Computed values

HSE06 hybrid DFT gives a N atom occupying an O lattice site paired with a Lu atom occupying a Hf lattice site in monoclinic hafnium oxide (space group P21/c, No. 14) (remark: the host may rearrange around Lu_Hf–N_O(+1)) an association energy for (Lu_Hf–N_O)^+ from Lu_Hf^- + N_O^2+ (positive = bound) of 0.61 eV.
HSE06 hybrid DFT gives a N atom occupying an O lattice site paired with an Al atom occupying a Zn lattice site in IGZO (space group P2/m, No. 10) (ordered alloy structure) (remark: Al_Zn–N_O(+5) has rearranged away from the named sites; Al_Zn–N_O(+5) may not be converged; the host may rearrange around Al_Zn–N_O(+5); N_O(+5) may not be converged) an association energy for EF at the VBM (positive = bound) of -2.13 eV.